DFT results

Formula	Space group	Theory	Result
ordered Na<sub>0.5</sub>Li<sub>1.5</sub>Hg	P6/mmm	r2SCAN	energy width of the hyperbolic regime 0.00 eV; chroma C* 15; CIE L* 88; color coordinate a* -1; CIELAB yellow-blue coordinate b* 15; lowest plasma energy ħω_p over all polarisations 5.38 eV
NaTmHg<sub>2</sub>Tl<sub>4</sub>	P4/mmm	r2SCAN	volume 25.5 Å^3/atom